Computed values

Calculations on the reaction SiH4(g) + Cl* → H* + SiH3Cl(g) (exchange with a surface group; the two bonds swap partners) at a surface Si atom on chlorine-terminated Si(001)-2×1 surface, in-plane strain −3.0% (positive = tensile) (surface cell area 2.22 nm²) with ωB97M-V//r²SCAN+rVV10 (remark: not checked against measurements) yield a reactant adsorption energy (negative if bound) of -0.13 eV, an E(separated products) − E(separated reactants) of -0.05 eV and a reaction energy excluding product desorption (separated reactants to adsorbed products) of 0.13 eV.